According to transition-state theory on r2SCAN+rVV10, the reaction Hthd → thd* + H* (by O-H scission; Hthd = 2,2,6,6-tetramethyl-3,5-heptanedione (enol)) on amorphous Al2O3 surface bearing 7.2 OH groups per nm² (2.22 nm² cell, gas at 10 Pa) (remark: this method missed its lab check on sticking probabilities; one patch of a glass that a learned potential made; the slab has a lower form; with estimated vibrations) has a log10 of the prefactor of the reaction from the adsorbed state in s⁻¹ (250 °C) of 12.1 and a log10 of the rate constant of the reaction from the adsorbed state in s⁻¹ (250 °C) of 4.4. According to r2SCAN+rVV10, tetrakis(dimethylamido)titanium adsorbed on a full inhibitor layer of (dimethylamino)trimethylsilane (bound by SiMe3(NMe2) → SiC5H14N* + ½ H2; 1.9 per nm²), less one molecule per cell, on clean Ru(0001) surface (1.57 nm² cell) (remark: not checked against measurements) has a molecular adsorption energy (negative if bound) of -2.00 eV. According to r2SCAN on r2SCAN+rVV10 geometries, a free-standing (001)-oriented anatase TiO2 film (I41/amd, 6 cation layers thick) (2×2 cell, with 1 × (O replaced by 2 F) on each face per 57 Å² cell) (remark: not checked against measurements) has a surface energy (mean of both faces, relative to the crystal and free HF and H2O at 0 K) of 0.54 J/m², an energy change from the bare film (per O replaced by 2 F, taking up HF and giving off H2O, negative if favorable) of -2.281 eV and a magnitude of the difference between its faces' vacuum levels of 0.00 eV. At the HSE06//r2SCAN+rVV10 level, the reaction O(surface) + 2 HCl(g) → 2 Cl(surface) + H2O(g) on initially bare α-quartz SiO2(0001), closed by siloxane bridges, after replacing 0.7 O per nm² by 2 Cl each (1.44 nm² cell) (remark: not checked against measurements) shows a mean reaction energy (from zero up to this coverage) of 0.51 eV. At the transition-state theory on HSE06-D3(BJ)//r2SCAN+rVV10 level, the reaction Mo(C6H6)2 → Mo(C6H6)* + C6H6 on Si(100)-(2×1), with one H on each dimer atom (1.18 nm² cell, gas at 10 Pa) (remark: r2SCAN+rVV10 missed its lab check on sticking probabilities; a lower path may exist; other bonds change too; the saddle covers only part of the step) shows a Arrhenius activation energy of the reaction from the adsorbed state (250 °C) of 1.79 eV, a log10 of the rate constant of the reaction from the adsorbed state in s⁻¹ (250 °C) of -4.0 and a log10 of the reverse rate constant in s⁻¹ (250 °C) of 0.4. At the ωB97X-D3(BJ) level, gaseous HfCp2(OMe)2 (name: bis(cyclopentadienyl)dimethoxohafnium) shows a Hirshfeld charge on the Hf atom of 0.62 e, a Hirshfeld charge on each cyclopentadienyl ligand of -0.06 e and a Hirshfeld charge on each methoxo ligand of -0.25 e. According to RPBE//r2SCAN+rVV10, the reaction HF(g) → HF(surface, split or whole) on initially bare bixbyite In2O3(111), after adsorbing 1.7 HF per nm² (1.78 nm² cell) (remark: not checked against measurements) has a mean reaction energy (from zero up to this coverage) of -1.42 eV and a mean reaction energy (from 0.6 per nm² up to this coverage) of -1.38 eV. At the rev-vdW-DF2//r2SCAN+rVV10 level, the removal of one surface atom as SiO(g) on Cl-passivated Si0.5Ge0.5(100)-2×1 (1 Cl/dimer atom) at an added O coverage of 1.6 atoms nm⁻² (1.23 nm² cell) (remark: not checked against measurements; a rebuilt layer, which a real surface needn't reach; an upper bound; one random arrangement of the alloy) shows a removal energy (at the easiest site found, with any ligands taken from the surface) of 3.85 eV. At the RPBE on r2SCAN+rVV10 geometries level, a shorted capacitor of monoclinic (P21/c) ZrO2 (001) between Ti-ended TiN(111) electrodes (8 cation planes thick, clamped to the polar phase's lattice, twofold axis a along the polar phase's long axis, rock-salt TiN strained to fit the film, abrupt single-domain model) (remark: not checked against measurements) shows an out-of-plane electric field in the film (magnitude) of 0.0 MV/cm. At the HSE06 level, Sn-doped t-HfO2 (P42/nmc) with 6.25% cation substitution and 1.56% of O sites vacant, the vacancies left uncompensated (stress-free, one quasi-random Hf30Sn2O63 cell) (remark: not checked against measurements; the tetragonal cell is distorted, and is tetragonal only on average) shows a mean optical permittivity of 4.49. According to r2SCAN, an O atom (neighbours Ga at 1.94 Å (which has 5 O), In at 2.08 Å (6 O), Zn at 2.12 Å (5 O), In at 2.39 Å (6 O); 2.18 Å from the defect) at an O vacancy (charge +2; the missing O was bonded to 1 In and 3 Zn; nearest metals Zn at 2.0 Å, Zn at 2.1 Å, In at 2.3 Å, Zn at 2.6 Å and In at 3.2 Å) in amorphous InGaZnO4 (remark: such values missed their lab check; a learned potential made the glass) has a quadrupole coupling C_Q of ¹⁷O of 3.45 MHz and a field-gradient asymmetry η of 0.73. According to ωB97M-V//ωB97X-D3(BJ), the gas-phase ion-pair formation e⁻ + TiCl3(NEtMe) → TiCl2(NEtMe)⁺ (rearranged) + Cl⁻ + e⁻ (remark: not checked against measurements) has a thermochemical threshold energy at 0 K of 7.91 eV. At the a collision-limit estimate on PBE0-D3(BJ) level, the gas-phase reaction Zn(acac)2(NH2Me) → Zn(acac)2 + MeNH2 (acac: acetylacetonato) (remark: not checked against measurements) shows a log10 of an upper bound on the high-pressure rate constant in s⁻¹ (200 °C) of 12.5. According to HSE06, Cu at the Ti position (CuTi) in tetragonal strontium titanate (charge -1, spin 1, about C1 symmetry, nucleus: Cu with 6 O at 1.97 to 2.00 Å, part of the defect and with the most spin) (remark: transition-metal guests' couplings missed their lab check; much of the isotropic part may be the PAW potential's error; some of the distortion may be the host's own; the orbital term is left out, and may be large) has a principal ⁶³Cu hyperfine value (smallest in size) of -280 MHz, a principal ⁶³Cu hyperfine value (middle in size) of -280 MHz, a principal ⁶³Cu hyperfine value (largest in size) of -283 MHz and a core-polarization part of the isotropic ⁶³Cu hyperfine coupling of -168 MHz. At the optB88-vdW//rev-vdW-DF2 level, the dissociation of MoO(HCl)NCl2* into MoONCl2* and HCl* on Mo/N-terminated β-Mo2N(001) (remark: the same calculation in rev-vdW-DF2 missed its lab check; the surface itself rearranges; only an estimate, as no saddle converged) shows an activation barrier from the adsorbed reactant of 2.86 eV. At the LAK on r2SCAN geometries level, an O atom (bonded to 4 In; 3.13 Å from the defect) at an O vacancy holding two H (charge +2; as one H on metal and a hydroxyl; the missing O was bonded to 4 In; nearest metals In at 2.1 Å, In at 2.2 Å, In at 2.3 Å, In at 2.6 Å and In at 3.6 Å) in non-crystalline In-Ga oxide of metal composition In:Ga = 2:1 (remark: such values missed their lab check; a learned potential made the glass) shows a quadrupole coupling C_Q of ¹⁷O of 2.34 MHz.